Calculated properties

The reaction InCl3* + CO(g) → InCl3(CO)* at a top In atom (originally bonded to 5 O) on adsorbate-free In₂O₃(111) (bixbyite) (1.78 nm² supercell) was studied in r2SCAN+rVV10 (remark: not checked against measurements; a state may be metastable; the last uptake includes an O atom's return to its site), where its reaction energy ΔE for taking up the ligand equals 0.13 eV.
Within rev-vdW-DF2, atomic O adsorbed on Ru/Si-terminated CsCl-type RuSi(110) precovered with 10.3 O per nm² (supercell area of 0.97 nm²) (remark: the surface itself rearranges; the layer rearranges into a lower form than its reference; may include a further rebuilding of the surface) is found to have a q_ads (Bader) of -1.49 e, a work function change upon adsorption, ΔΦ of 0.06 eV and an ω_max of the adsorbate (harmonic) of 549 1/cm.
Within HSE06 on r2SCAN geometries, a Ga atom (bonded to 5 O at 1.82 to 2.10 Å) in Ga₂O₃ in the amorphous phase (pristine structure from quench run 8) (remark: such values missed their lab check; a learned potential made the glass) is found to have a nuclear quadrupole coupling constant C_Q of ⁷¹Ga of -15.7 MHz.
breaking of the silicon-oxygen (Si-O) bond of Si(CF₃)(OH)₂-OSiH₃, a cluster model of a low-k film or a silane monolayer, by H₃PO₄ in water (associative pathway, 3 additional explicit waters, etchant concentration 1 mol/L) was studied in ωB97M-V/SMD//B3LYP-D4 (remark: this method missed its lab check), where its ΔEel(separated reactants → reactant complex) equals -57.4 kJ mol⁻¹, its electronic energy ΔE of the first TS (formation of the silicon-oxygen bond) with the isolated reactants as zero equals -47.5 kJ mol⁻¹, its electronic energy of formation of the first intermediate (adduct) from the isolated reactants equals -57.5 kJ mol⁻¹, its second-step (H transfer) transition-state electronic energy relative to the reactants at infinite separation equals -38.8 kJ mol⁻¹, its ΔE_elec of INT2 (adduct) vs. separated reactants equals -42.4 kJ mol⁻¹ and its electronic energy of TS3 (Si-O bond cleavage) relative to the separated reactants equals -31.7 kJ mol⁻¹.